DFT results

We ran optB88-vdW on rev-vdW-DF2 geometries on an ordered monolayer of the sulfonic acid C10H5F17O3S (R-SO3H → RSO3* + H*, R = 1H,1H,2H,2H-perfluorodecyl, H* on a surface anion) on clean monoclinic HfO2(001) (remark: this kind of calculation missed its lab check; at one density or more, includes a rearrangement of the surface) and found that its molecular areal density of lowest energy per molecule (candidates 1.9, 2.53 and 3.79) is 1.90 molecules/nm².
When I on a lattice site (I(Si)) in diamond cubic Si in Fd-3m (charge +2, 1 unpaired electron) is calculated with r2SCAN, the dNN(I–Si) is 2.75 Å, the I–Si stretching force constant for the nearest Si atom is 1.4 eV/Å², the distance from I to each of its 2nd to 4th closest Si neighbours is 2.82 Å and the bond-stretching force constant between iodine and each of its 2nd to 4th closest silicon atoms is 0.4 eV/Å².